At the LDA level, Ba-doped polar orthorhombic ZrO2 (Pca2₁) with Ba on 3.12% of cation sites and charge-compensating vacancies on 1.56% of O sites ((001) epitaxial film, biaxial strain of +3%, alloy modelled by one Zr31BaO63 SQS, spatially uniform switching by oxygen transit through the metal planes, via Pbcm) (remark: not checked against measurements) shows an energy barrier to polarisation reversal, ΔEb of 125.4 meV per formula unit, a reaction energy of polarization switching, E_final − E_initial, without dopant rearrangement of -0.1 meV per formula unit and a ferroelectric polarization Ps along c, half of the total reversal 2P_s of 67.3 μC/cm2. At the LDA level, wurtzite GaN with 8.33% Y on the cation sublattice ((0001) film, +1% biaxial strain, Ga44Y4N48 SQS cell, homogeneous polarization switching via the h-BN-like structure) (remark: not checked against measurements) shows an energy barrier to polarisation reversal, ΔEb of 457.4 meV per formula unit and a reaction energy of polarization switching, E_final − E_initial, without dopant rearrangement of 0.3 meV per formula unit.